Q: What does rev-vdW-DF2//r2SCAN+rVV10 give for the reaction Co* + Al(CH3)3(g) → [1 Al in Co's place, with 1 CH3 adsorbed]* + Co(CH3)2(g) at a top Co atom (originally bonded to 5 O) on unpassivated CoO(100) surface (1.42 nm² surface cell) (remark: not checked against measurements; its electronic state is in doubt)?
A: The reaction energy of the conversion is -0.24 eV.

Task: estimate the HSE06-D3(BJ)//r2SCAN+rVV10 result for the reaction Ni* + BCl3(g) → [1 B in Ni's place, with 1 Cl adsorbed]* + NiCl2(g) at a top Ni atom (originally bonded to 5 O) on bare NiO(100) (1.38 nm² cell) (remark: not checked against measurements).
Answer: reaction energy of the conversion 0.28 eV

Task: estimate the r2SCAN+rVV10 result for the reaction Zn* + BBr3(g) → [1 B in Zn's place, with 1 Br adsorbed]* + ZnBr2(g) at a top Zn atom (originally bonded to 3 O) on bare wz-ZnO(10-10) (1.34 nm² surface cell) (remark: not checked against measurements).
Answer: reaction energy of the conversion -3.74 eV

Task: estimate the ωB97M-V//r2SCAN+rVV10 result for the reaction Ti* + NbF5(g) → [1 Nb in Ti's place, with 1 F adsorbed]* + TiF4(g) at a top Ti atom (originally bonded to 5 O) on bare rutile TiO2(110) (1.15 nm² cell) (remark: not checked against measurements; sensitive to the slab's thickness).
Answer: reaction energy of the conversion -1.12 eV

Task: estimate the HSE06-D3(BJ)//r2SCAN+rVV10 result for the reaction Si* + HfCl4(g) → [1 Hf in Si's place]* + SiCl4(g) at a top Si atom (originally bonded to 4 O) on amorphous SiO₂ bearing 1.4 free OH groups per nm² (1.45 nm² surface cell) (remark: not checked against measurements; one patch of a glass that a learned potential made; the site is in a strained three-membered ring; the surface is metastable, as it has a lower form).
Answer: reaction energy of the conversion 0.74 eV

Q: What does rev-vdW-DF2//r2SCAN+rVV10 give for the reaction Cu* + SiF4(g) → [1 Si in Cu's place, with 3 F adsorbed]* + CuF(g) at a top Cu atom (originally bonded to 1 O) on unpassivated Cu₂O(111) surface (1.24 nm² surface cell) (remark: not checked against measurements; a state may be metastable; another spin state is close in energy; its electronic state is in doubt; the new atom lies far from the old one's site)?
A: The reaction energy of the conversion is 2.45 eV.

Task: estimate the rev-vdW-DF2//r2SCAN+rVV10 result for the reaction Hf* + WF6(g) → [1 W in Hf's place, with 2 F adsorbed]* + HfF4(g) at a top Hf atom (originally bonded to 5 O) on clean amorphous HfO₂ surface (1.19 nm² surface cell) (remark: not checked against measurements; one patch of a glass that a learned potential made).
Answer: reaction energy of the conversion -2.58 eV

Task: estimate the r2SCAN+rVV10 result for the reaction Ga* + HfCl4(g) → [1 Hf in Ga's place, with 1 Cl adsorbed]* + GaCl3(g) at a top Ga atom (originally bonded to 3 O) on clean β-Ga₂O₃(010) (1.37 nm² surface cell) (remark: not checked against measurements; the surface is metastable, as it has a lower form).
Answer: reaction energy of the conversion -2.09 eV